Simulation summary

Task: estimate the r2SCAN meta-GGA result for AlB4N5 (R3m) (-0.5% biaxial strain in the (0001) plane).
Answer: lowest optical phonon at the zone centre (negative if imaginary) 183.3 cm⁻¹, mean lattice thermal conductivity at 300 K 210.0 W/(m K), lattice thermal conductivity across the c axis at 300 K 273.3 W/(m K) and mean lattice thermal conductivity at 300 K with a single isotope of each element 257.9 W/(m K)

Task: estimate the DFT (PBEsol) result for LaAlSn (P-6m2).
Answer: lowest optical phonon at the zone centre (negative if imaginary) -44.28 cm⁻¹

Q: What does DFT (PBEsol) give for HfPtNiZn (F-43m) (under biaxial strain of +2% in the (111) plane)?
A: The lowest optical phonon at the zone centre (negative if imaginary) is 92.80 cm⁻¹.

Task: estimate the MACE-MPA-0 (machine-learned potential) result for Hf3Co4Zn (R-3m).
Answer: lowest optical phonon at the zone centre (negative if imaginary) 81.26 cm⁻¹

Q: What does PET-MAD-S 1.6+D3(BJ) (machine-learned potential) give for rhombohedral molybdenum(IV) sulfide (uniaxial [1-100] strain of +2%, laterally clamped)?
A: The lowest optical phonon at the zone centre (negative if imaginary) is 259.5 cm⁻¹.

Task: estimate the r2SCAN meta-GGA result for Au2HgSiTe4 (I-42m).
Answer: lowest optical phonon at the zone centre (negative if imaginary) 10.17 cm⁻¹

Q: What does r²SCAN+rVV10 give for TiSnSSe3 (P3m1) (at 1.5 GPa)?
A: The lowest optical phonon at the zone centre (negative if imaginary) is 30.01 cm⁻¹.

Task: estimate the r2SCAN meta-GGA result for TaRhNiLi (I-4m2).
Answer: lowest optical phonon at the zone centre (negative if imaginary) 167.8 cm⁻¹